Formula & Functional & Result \\
\hline
P42/mnm MgSb2O6 (100)/P42/mnm MgF2 (100) heterointerface & r²SCAN+rVV10 with HSE06 band edges & hole barrier from MgSb2O6 into MgF2 2.51 eV; electron barrier from MgF2 into MgSb2O6 -3.85 eV \\
Ru on top of BP (001) & r2SCAN & areal energy density of the interface 1.25 J m⁻² \\